Computed values

Task: estimate the r²SCAN result for a SnS-type PbGeSSe monolayer in which Ge and S sit on the upper side and Pb and Se on the lower side (diagonally polarized form, fully relaxed) (remark: not checked against measurements).
Answer: energy relative to the polar form 62.99 meV per 4-atom cell

Q: What does HSE06 on r2SCAN+rVV10 geometries give for the AbC BcA-stacked ZrSSe/ZrSe$_{2}$ heterobilayer with ZrSSe on top, ordered Se-Zr-S from the bottom (stacking listed bottom to top, anions in uppercase, layers strained to a common in-plane lattice constant) (remark: not checked against measurements)?
A: The valence band maximum relative to the vacuum above (at Γ) is -6.030 eV, the share of the valence band maximum on layer 1 from the bottom is 99 %, the share of the valence band maximum on layer 2 from the bottom is 1 %, the conduction band minimum relative to the vacuum above (at M) is -5.024 eV, the share of the conduction band minimum on layer 1 from the bottom is 60 % and the share of the conduction band minimum on layer 2 from the bottom is 40 %.

Task: estimate the rev-vdW-DF2 result for the reaction Al(EtCp)Cl2* → AlCl2* + (EtCp)* on Al/Ru-terminated RuAl(110) (remark: this method puts whole depositions too far uphill; an adsorbate's ring lies on the surface, and has nearly left its metal).
Answer: reaction energy (each species adsorbed separately) 0.04 eV

Q: What does r2SCAN-D4/SMD//B3LYP-D4 give for aqueous Si-O scission with H$_{3}$PO$_{4}$ as the etching species (Si(OH)$_{3}$-OSiH$_{3}$ cluster for SiO$_{2}$) (microsolvated with 1 extra H2O, 1 mol·L⁻¹ etchant, associative (via adduct)) (remark: this method missed its lab check)?
A: The Gibbs energy of the reactant complex relative to the separated reactants (25 °C) is 9.1 kJ/mol, the Gibbs energy of the first transition state relative to the separated reactants (Si-O forms, 25 °C) is 39.2 kJ/mol, the Gibbs energy of the first intermediate relative to the separated reactants (adduct, 25 °C) is 34.8 kJ/mol, the Gibbs energy of the second transition state relative to the separated reactants (H transfer, 25 °C) is 65.1 kJ/mol, the Gibbs energy of the second intermediate relative to the separated reactants (adduct, 25 °C) is 55.4 kJ/mol and the Gibbs energy of the third transition state relative to the separated reactants (Si-O breaks, 25 °C) is 61.5 kJ/mol.

Q: What does r2SCAN molecular dynamics give for a recoiling Ga atom in InGaAs2 (CuAu-ordered zinc blende structure, bonded to 4 As, 144-atom cell at 0 K, kicked along [0.33 -1 -0.5], 25° from pointing at a bonded neighbour, on a line that passes 1.0 Å from the As atom 2.3 Å ahead, one trajectory after a recoil of 11.9 eV)?
A: The kinetic energy of the struck atom (at 57.13 fs) is 1.87 eV, the kinetic energy of the struck atom (at 90.4 fs) is 0.98 eV, the kinetic energy of the struck atom (at 131.74 fs) is 0.12 eV, the kinetic energy of the struck atom (at 199.24 fs) is 0.08 eV, the kinetic energy of the struck atom (at 290.06 fs) is 0.10 eV and the kinetic energy of the struck atom (at 436.63 fs) is 0.07 eV.

Task: estimate the ωB97M-V//ωB97X-D3(BJ) result for the gas-phase dissociation TiH(vinyl)3⁻ (rearranged) → TiH(vinyl)2⁻ (rearranged) + C2H3 (remark: not checked against measurements; unsure, as CCSD(T) disagrees).
Answer: dissociation energy at 0 K 3.20 eV

Q: What does harmonic transition-state theory on rev-vdW-DF2 give for the dissociation of adsorbed (CH$_{3}$)$_{3}$CNH$_{2}$ into adsorbed CH$_{3}$C(CH$_{2}$)(CH$_{3}$)NH$_{2}$ and H on CO-precovered Mo(110) (10.7 CO per nm²) (simulation cell of 1.12 nm² in the surface plane) (remark: this method missed its lab check on clean surfaces' barriers; any barrier to entering the layer is left out; may be too fast, as any rise to the separated fragments isn't counted)?
A: The log10 of the reaction probability per collision from the gas (300 °C, if the layer doesn't block it) is -8.2.

Task: estimate the r2SCAN ΔSCF on r2SCAN+rVV10 geometries result for a C atom (in C6H18N3Si; bonded to 3 H and N; 3.3 Å above the adsorbate-free surface's top heavy atom) of reacted SiH(NMe2)3 (split into C6H18N3Si (on Pd) and H (on Pd)) on bare Pd(111) slab (coverage 0.95 × 10¹⁴ cm⁻²) (remark: its lab check passed, but had no case like this; other products may be lower).
Answer: core-level C 1s binding energy (from the Fermi level, calibrated to one measured line) 285.25 eV

Task: estimate the LAK on r2SCAN geometries result for an In atom (bonded to 6 O; 2.45 Å from the defect) at interstitial H (charge +1; as a hydroxyl; nearest metals In at 2.5 Å, In at 2.5 Å, Ga at 2.5 Å, Ga at 2.5 Å and In at 2.9 Å) in amorphous In-Ga-Zn oxide (In:Ga:Zn = 2:1:1) (remark: such values missed their lab check, which had only other elements; a learned potential made the glass).
Answer: quadrupole coupling C_Q of ¹¹⁵In -117 MHz

Q: What does harmonic transition-state theory on r2SCAN+rVV10//rev-vdW-DF2 give for the reaction Al(N(CH3)2)(CH3)2* → Al(N(CH3)2)(CH3)* + CH3* on Al-terminated D023-ZrAl3(110) (remark: the same calculation in rev-vdW-DF2 missed its lab check on barriers; no saddle, as the path falls straight to the products)?
A: The log10 of the forward rate constant in s⁻¹ (200 °C) is 13.0, the log10 of the forward rate constant in s⁻¹ (300 °C) is 12.9, the log10 of the forward rate constant in s⁻¹ (400 °C) is 12.9, the log10 of the backward rate constant in s⁻¹ (300 °C, per site at unit coverages) is 11.2 and the log10 of the reaction probability per collision from the gas (300 °C) is 0.0.

Q: What does HSE give for a Si–Al defect pair (Si$_{\mathrm{Hf}}$–Al$_{\mathrm{Hf}}$) in monoclinic hafnium oxide (charge 0, spin 1/2, about C1 symmetry, nucleus: Al with 6 O at 1.86 to 2.01 Å, part of the defect, 4.95 Å from the atom with the most spin) (remark: a lower, rearranged state exists; the isotropic part lacks core polarization)?
A: The isotropic ²⁷Al hyperfine coupling a is 0.10 MHz and the axial ²⁷Al hyperfine coupling b (A∥ = a + 2b) is 0.31 MHz.

Task: estimate the HSE06 on r2SCAN geometries result for an O atom (bonded to 3 Ga; 3.00 Å from the defect) at an O vacancy (charge 0; the missing O was bonded to 3 Ga; nearest metals Ga at 1.5 Å, Ga at 1.6 Å, Ga at 2.2 Å, Ga at 3.1 Å and Zn at 3.5 Å) in amorphous gallium-zinc oxide (5:1 Ga:Zn) (remark: such values missed their lab check; a learned potential made the glass).
Answer: quadrupole coupling C_Q of ¹⁷O 4.07 MHz

Q: What does rev-vdW-DF2 give for Nb_3 on clean rutile TiO$_{2}$(110) (unreacted adsorbed state) (remark: the same calculation in r2SCAN+rVV10 missed its lab check; rests on an intact structure that is metastable against reacting with the surface; depends on the slab's thickness)?
A: The energy of the heaped or upright form less the flat-lying form is 0.96 eV.

Q: What does r2SCAN on HSE06 geometries give for a N–Li defect pair (N$_{\mathrm{O}}$–Li$_{\mathrm{Mg}}$) in rock-salt magnesium oxide (charge 0, spin 1, about C2v symmetry, nucleus: O with 5 Mg at 2.06 to 2.09 Å and 1 Li at 2.16 Å, 2.98 Å from the atom with the most spin, mean of 4 alike)?
A: The quadrupole coupling eQVzz/h of ¹⁷O is -0.52 MHz and the net spin on the atom (in its Voronoi cell) is 0.038 electrons.

Q: What does HSE give for a C–C defect pair (C$_{\mathrm{N}}$–C$_{\mathrm{N}}$) in cubic BN (boron nitride) in No. 216 (charge -1, spin 1/2, about C2v symmetry, nucleus: B with 3 N at 1.56 to 1.59 Å and 1 C at 1.61 Å, 1.61 Å from the atom with the most spin, mean of 2 alike)?
A: The quadrupole coupling eQVzz/h of ¹¹B is -0.88 MHz, the field-gradient asymmetry η is 0.38, the net spin on the atom (in its Voronoi cell) is 0.069 electrons, the net s spin on the atom (in its PAW sphere) is 0.010 electrons and the net p spin on the atom (in its PAW sphere) is 0.048 electrons.

Q: What does LAK on r2SCAN geometries give for an O atom (bonded to 4 Zn; 3.63 Å from the defect) at an O vacancy with one H 3.7 Å away (charge -1; as H on metal; the missing O was bonded to 1 Ga and 3 Zn; the metals nearest to the vacant site are Ga at 1.3 Å, Ga at 1.7 Å, Zn at 2.3 Å, Zn at 3.3 Å and Zn at 3.4 Å) in a-InGaZnO (In:Ga:Zn = 1:3:6) (remark: such values missed their lab check; a learned potential made the glass; metals trap two of the electrons, and in HSE06 such forms are almost never as stable as charge +1)?
A: The quadrupole coupling C_Q of ¹⁷O is 2.22 MHz.

Q: What does r2SCAN on HSE06 geometries give for a Ca–Al defect pair (Ca$_{\mathrm{Ga}}$–Al$_{\mathrm{Ga}}$) in alpha-gallium nitride (charge 0, spin 1/2, about C1 symmetry, nucleus: N with 4 Ga at 1.92 to 1.96 Å, 2.89 Å from the atom with the most spin)?
A: The quadrupole coupling eQVzz/h of ¹⁴N is 0.31 MHz and the net spin on the atom (in its Voronoi cell) is 0.069 electrons.

Task: estimate the rev-vdW-DF2//r2SCAN+rVV10 result for the ligand transfer F* + SOCl2 → Cl* + SOFCl, which hands Cl to a top Si atom (originally bonded to 3 O and 1 F) on amorphous SiO$_{2}$ film surface carrying 4.1 fluorine atoms per nm² (lateral cell area of 1.45 nm²) (remark: not checked against measurements; one patch of a glass that a learned potential made; the surface is metastable, as it has a lower form).
Answer: adsorption energy before reaction (negative if bound) -0.41 eV, reaction energy (from the separated reactants to the separated products) 0.54 eV, reaction energy (from the separated reactants to the adsorbed products, before desorption) 0.29 eV and desorption energy of the gaseous product 0.25 eV

Task: estimate the r²SCAN result for an O atom (bonded to 3 In and 1 Zn at 2.05 to 2.57 Å) in amorphous indium-zinc oxide (2:1 In:Zn) (undefected host, quenched structure no. 4) (remark: such values missed their lab check; a learned potential made the glass).
Answer: quadrupole coupling C_Q of ¹⁷O -3.30 MHz and field-gradient asymmetry η 0.44

Q: What does r2SCAN+rVV10//rev-vdW-DF2 give for C$_{2}$H$_{6}$ adsorbed on the (010) surface of ScSi with mixed Sc/Si termination (lattice parameters c < a < b) (remark: the same calculation in rev-vdW-DF2 missed its lab check)?
A: The adsorption energy (negative if bound) is -0.40 eV and the formation energy (against CH4(g) and H2(g)) is 0.41 eV.

Q: What does GGA-PBEsol give for the band of the antisymmetric B-H stretch of BH2 bonded to two Ge (one mode per cell) at the reacting site after the step B2H6(g) → BH3* + BH3(g) (at the two atoms of one dimer (bare Ge and bare Ge)) on Ge(001)-(2×1):H surface (termination intact outside the sites involved) (lateral cell size 2.6 nm²) (remark: the product may have lower forms)?
A: The harmonic wavenumber is 2564 cm-1.

Q: What does r²SCAN give for a Ga atom (bonded to 4 O; 2.78 Å from the defect) at an O vacancy holding one H (charge -1; as H on metal; the missing O was bonded to 1 In, 2 Ga and 1 Zn; nearest metals Zn at 2.1 Å, In at 2.2 Å, Ga at 2.2 Å, Ga at 2.8 Å and Zn at 3.1 Å) in a-InGaZnO (In:Ga:Zn = 1:4:1) (remark: not checked against measurements; a learned potential made the glass; it may ionize in a larger cell; metals trap two of the electrons, and in HSE06 such forms are almost never as stable as charge +1; without the cell's charged background, about 0.2 eV higher per unit of positive charge; with the core hole its sign may differ)?
A: The initial-state Ga 1s binding-energy shift (relative to its element's mean in the defect-free film) is 0.41 eV and the initial-state Ga 1s binding-energy shift (relative to the same atom without the defect) is 0.21 eV.

Q: What does DD-PBE0 on HSE06 geometries give for a Ga–As defect pair (Ga$_{\mathrm{As}}$–As$_{\mathrm{Ga}}$) in zinc-blende gallium arsenide (charge +1, spin 1/2, about Cs symmetry, nucleus: As with 4 Ga at 2.45 to 2.46 Å, 3.97 Å from the atom with the most spin, mean of 2 alike) (remark: probably depends on the cell's size; sensitive to the k-mesh)?
A: The net spin on the atom (in its Voronoi cell) is 0.021 electrons.

Q: What does GGA-PBEsol give for the band of the bend of OH bonded to three Al (the higher in wavenumber of 2 such; one mode per cell) at the reacting site before the step O-H* + HfCl4 → O-HfCl3* + HCl on amorphous Al$_{2}$O$_{3}$ with a surface OH density of 7.2 nm⁻² (lateral cell size 1.1 nm²) (remark: not checked against measurements; one small patch, and a learned potential made the glass; other bonds also changed, which the equation doesn't show)?
A: The infrared intensity (per cell, field normal to the surface) is 0.4 km/mol.